First-principles data

ordered Mg0.75Zn0.25O (space group Pm-3m, No. 221) by LDA -> electron effective mass 0.27 m_e